Simulation summary

Crystal; Space group; Theory; C33 [GPa]; C44 [GPa]; Polycrystalline Poisson's ratio ν (Hill average); Longitudinal acoustic velocity (polycrystalline average) [km s⁻¹]; S-wave velocity of the polycrystalline material [km s⁻¹]; Debye temperature from elastic constants [K]
TaPd6Sb; P4/mmm; GGA-PBEsol; 257.7; 60.84; 0.346; 4.730; 2.294; 308.1
TiPd4Ge3; I4/mmm; HSE; 168.4; 19.51; 0.424; 4.393; 1.597; 217.5